DFT results

r²SCAN predicts that Fe5NiGa6 (Cmmm) has a largest local moment of 2.63 μB, a μ_0M_s of 0.18 T, a modulus of the electron spin polarization P(EF) of 10 % and a min(E_non-FM) − EFM of -123 meV per magnetic atom. When CaTe (Fm-3m) is measured, the formation enthalpy is -65 kcal/mol (NaCl type, 298 K). HSE06 predicts that rock-salt CaTe (Fm-3m) has a formation energy per atom of -1.85 eV atom⁻¹. DD-r2SCANH with spin-orbit coupling gives K3BiTe3 (P213) a calculated bandgap of 2.16 eV. r2SCANh gives AgPb15Zr16O48 (R3) a theoretical density of 7.91 g cm⁻³ and a decomposition energy ΔEd (compound minus competing phases) of 63 meV/atom.